We ran PBE on K2MgH4 (space group I4/mmm) and found that its mass per unit volume is 1.59 g/cm^3, its E_compound − E_competing phases is -13 meV/atom and its E_coh per atom is 2.01 eV/atom.
We ran PBE on cubic V4NbTi (space group F-43m, #216) and found that its formation energy per atom is 0.01 eV/atom.
When PbMg(TeO3)2 (space group P-3m1) is calculated with AFQMC on cohesion (against r2SCAN), the AFQMC correction to the cohesive energy is 0.00 eV/atom.
When orthorhombic Ni3Co5B7 (space group Pmm2, #25) is calculated with r2SCAN, the bulk modulus K is 277 GPa.
When Li5Ga4Pb (space group I41/a) is calculated with the learned potential PET-MAD, at its own relaxed structure and not DFT's, the V_atom (MLIP) is 17.00 A^3/atom, the MLIP formation energy is -0.296 eV/atom and the ΔE above competing phases (ML potential) is 69 meV/atom.
We ran RPBE against the same mixture on cubic Pb3CaSe4 (space group Pm-3m, #221) (compare: mixture) and found that its energy above the competing-phase mixture (RPBE) is 8 meV/atom.
We ran HSE06 on monoclinic AuNa2CsS2 (space group C2/c, #15) and found that its formation energy per atom is -1.00 eV/atom.
When tetragonal ZnCsSb2 (space group I4/mmm, #139) is calculated with r2SCAN+rVV10, the formation energy per atom is -0.34 eV/atom.
We ran r2SCAN+U on trigonal ordered Ba0.5Ca0.5Fe2O4 (space group P-31m, #162) and found that its net magnetization is 0.00 μB/atom.
When rhombohedral BiLaBr6 (space group R3, #146) is calculated with PBE, the cell volume per atom is 45.2 A^3/atom.
We ran r2SCAN on orthorhombic Cu4EuBa2O8 (space group Cmmm, #65) and found that its largest atomic magnetic moment is 6.04 μB, its net magnetization is 0.00 T, its magnitude of the spin polarization at the Fermi level is 0.0 % and its E(lowest non-FM order) − E(FM) is -84 meV per magnetic atom.
When tetragonal MnKOCl2 (space group P4/mmm, #123) is calculated with r2SCAN+U+rVV10, the cell volume per atom is 18.8 A^3/atom.
We ran r2SCAN+U on monoclinic Mn3Ge2O8 (space group C2, #5) and found that its mass per unit volume is 5.24 g/cm^3 and its E_compound − E_competing phases is 22 meV/atom.
We ran r2SCAN on tetragonal ordered Cs0.5Li0.5PO3 (space group I-42m, #121) and found that its net magnetization is 0.00 μB/atom.
When cubic RhFe3 (space group Fm-3m, #225) is calculated with PBE, the mass per unit volume is 8.81 g/cm^3, the E_compound − E_competing phases is 16 meV/atom, the E_coh per atom is 5.13 eV/atom and the DOS at the Fermi level is 0.54 per eV per atom.
We ran r2SCAN on hexagonal TlKTe (space group P63/mmc, #194) and found that its mass per unit volume is 5.75 g/cm^3, its E_compound − E_competing phases is 39 meV/atom and its E_coh per atom is 2.50 eV/atom.
When Rb3NaAu4 (space group I-4m2) is calculated with r2SCAN, the cell volume per atom is 34.0 A^3/atom.
When rhombohedral Ir2Pb3Te3 (space group R-3, #148) is calculated with r2SCAN+rVV10, the modulus of rigidity (G) is 46 GPa and the Young modulus is 117 GPa.
We ran r2SCAN on tetragonal PbPd2Ti2 (space group P4/mbm, #127) and found that its mass per unit volume is 9.76 g/cm^3, its E_compound − E_competing phases is 51 meV/atom, its E_coh per atom is 4.48 eV/atom and its DOS at the Fermi level is 0.69 per eV per atom.
We ran r2SCAN+rVV10 on orthorhombic Al3CsF10 (space group Immm, #71) and found that its mass per unit volume is 3.71 g/cm^3, its E_compound − E_competing phases is 16 meV/atom and its E_coh per atom is 5.29 eV/atom.
When HoRhSn (space group P-62m) is calculated with r2SCAN (remark: 4f moments left out), the net magnetization is 0.00 μB/atom.
When monoclinic CrTlF4 (space group C2/c, #15) is calculated with r2SCAN+U, the net magnetization is 0.00 μB/atom.
When hexagonal ThCs2O3 (space group P63/mcm, #193) is calculated with HSE06, the computed bandgap is 4.88 eV.
When monoclinic Rb2SiSeS2 (space group C2/m, #12) is calculated with r2SCAN+rVV10, the formation energy per atom is -1.26 eV/atom.